## rutile SnO2 (P42/mnm), N on O's site next to interstitial H, charge +1, spin 1/2, about Cs symmetry, nucleus: Sn with 5 O at 2.03 to 2.07 Å and 1 N at 2.13 Å, 2.13 Å from the atom with the most spin
hybrid DFT (HSE06) results
remark: a lower, rearranged state exists; the isotropic part lacks core polarization
tin-119 hyperfine tensor eigenvalue with the smallest absolute value: 256 MHz
A(¹¹⁹Sn) principal value (middle in magnitude): 258 MHz
largest-magnitude principal value of the ¹¹⁹Sn hyperfine tensor: 283 MHz